DFT results

Formula, Space group, Method, Remark, DOS near EF (about ±0.2 eV) [states/eV per atom]
magnesium titanium nitride MgTiN2, P6_3/mmc, DFT-PBEsol, doubtful, 0.103